Calculated properties

YFe2Co3 (R3m) was studied in r2SCAN, where its largest atomic magnetic moment equals 3.21 Bohr magnetons, its J_s equals 1.39 T, its absolute spin polarisation at the Fermi level equals 72 % and its magnetic energy difference ΔE = E_other − E_FM (lowest-energy other order) equals 202 meV per magnetic atom.
monoclinic CsFeS4Sn (Cm) (transition: Néel) was studied in r²SCAN+rVV10 fit to orders, mean field, where its molecular-field Néel point (fit to ordered spin states) equals 1275 K.
Within r2SCAN, orthorhombic Ba2NO3V (Pnma) is found to have a ρ_calc of 5.29 g/cm³, a formation energy with respect to competing phases of -61 meV atom⁻¹ and an E_coh per atom of 5.79 eV/atom.
Within r2SCAN, B19 AuCd(011) surface (Pmma) is found to have a surface energy γ of 0.70 J m⁻².